With HSE06, we obtain for CaCo2SiSb in I4mm a computed band gap E_g of 0.00 eV.
With GGA-PBEsol, we obtain for Ag2Pt5Pd in Immm a density of electronic states g(E) within roughly 0.4 eV on either side of the Fermi level of 0.974 states/eV per atom, a G_H of 73.06 GPa, an E_VRH of 198.3 GPa, a Γ-point frequency of the computational cell's topmost phonon branch of 221.6 cm^-1, a Pd3Ag–Pt3Ag mixing energy (Cmmm endmembers as reference) of 7.117 meV atom⁻¹ and a ν (Hill average) of 0.357.
Calculations on Ag2Y3La in P4/mmm with rSCAN yield an E_f of -0.21 eV per atom.
With r²SCAN0, we obtain for InAl4Sb5 in I-4 a computed minimum direct band gap of 2.630 eV.
With r²SCAN, we obtain for Sr3Ba3SSe3Te2 in Cm a calculated density of 4.682 g/cc, an average nearest-neighbor distance ⟨d_NN⟩ of 3.215 angstrom, a lattice parameter along the a axis of 20.27 angstrom, a length of lattice vector b of 4.636 angstrom, a lattice parameter c of 9.298 angstrom and an angle between the a and c axes of the conventional cell of 103.3 degrees.
Calculations on D03 GaFe3 in Fm-3m ([001], [110] shear strain component = +6.75%) with HSE06 (remark: doubtful: the cells may be in different spin or electronic states, so their differences needn't come from the stated change) yield a net magnetic moment μ of 2.12 μ_B/atom.
Calculations on NiAs-type SnIr in P6_3/mmc with PET-OMAD-S (machine-learned potential) (remark: without LO-TO splitting) yield a highest-frequency Γ mode without LO–TO splitting of 175 cm^-1.
Calculations on PtCo2 in P-3m1 with EAM (force field) yield a volume per atom of 12.4 Å³/atom.
Calculations on AlNiPdHf in P6_3mc with r²SCAN yield a phonon-limited basal-plane resistivity at 300 K of 18.43 μΩ-cm, a phonon-limited resistivity along the c axis at 300 K of 33.30 μΩ-cm, a λ of 0.384 and a mean free path of electrons at 300 K of 6.287 nm.
Calculations on CuCs3F6 in P-1 with HISS yield a net magnetic moment μ of 0.20 μ_B/atom.
With r²SCAN, we obtain for Sr2GeO4 in P2_1/m (6 GPa) a lowest zone-center optical phonon frequency (negative if imaginary) of 36.58 cm^-1, a direction-averaged optical dielectric constant of 3.196 and a directionally averaged long-wavelength refractive index of 1.788.
With r²SCAN, we obtain for Ga3AlMg2O8 in R-3m a bulk modulus of 190 GPa.